{"formula": "RbLiCl2", "sg": "P4/nmm", "xc": "vdW-DF-C09", "remark": "doubtful: it includes the strain energy of another functional's geometry", "energy of formation [eV per atom]": -2.18}
{"formula": "hexagonal close-packed nickel", "case": "(10-11) slab, film thickness 5.6 Å", "xc": "PBEsol+DMFT", "largest lasting moment of a d shell in the paramagnet [μB]": 0.628, "largest instantaneous moment of a d shell [μB]": 1.043, "mass enhancement of the quasiparticles": 3.742}
{"formula": "trigonal VZrAt6", "sg": "P-31m, No. 162", "case": "neutral Zr_i, 24-atom supercell, referenced to the pure elements", "xc": "rev-vdW-DF2", "defect formation energy [eV]": 0.80}
{"formula": "rhombohedral Al3RuHf2", "sg": "R-3m, No. 166", "xc": "N12", "density of states within about 0.4 eV of the Fermi level [states/eV per atom]": 0.781}
{"formula": "orthorhombic NiMnCu4Ge2S8", "sg": "Amm2, No. 38", "xc": "PBEsol", "energy of formation [eV per atom]": -0.39}
{"formula": "orthorhombic Al2Pt3La", "sg": "Cmcm, No. 63", "case": "neutral La_i, 24-atom supercell, referenced to the pure elements", "xc": "revTPSS", "remark": "doubtful: it includes the strain energy of another functional's geometry", "defect formation energy [eV]": 1.69}
{"formula": "tetragonal ordered Hf0.5Zr0.5Ag", "sg": "P4mm, No. 99", "xc": "HSE06", "computed band gap [eV]": 0.00}
{"formula": "monoclinic cesium tetrafluoroantimonate(III)", "sg": "C2, No. 5", "xc": "HSE06", "computed band gap [eV]": 5.71}